Computed values

According to r2SCAN meta-GGA, GaAlMo4W2 (Pmmm) has a mean atomic volume of 15.2 Å³/atom.
According to PET-OMAD-S (machine-learned potential), Zn4CdSe4Te (I-4m2) has a mean atomic volume of 24.6 Å³/atom.